Formula & System & Theory & Rise of the Hf (at 178.86 fs) [Å] & Rise of the Hf (at 226.57 fs) [Å] \\
\hline
pristine HfN(100) & recoil ejection of Hf from the surface, kick along the outward normal to the Hf atom, which has 5 Hf-N bonds to the surface and lies 0.14 Å below the highest atom, 0.82 nm² cell at 0 K, one trajectory after a recoil of 10.5 eV & r2SCAN molecular dynamics & 3.53 & 4.02 \\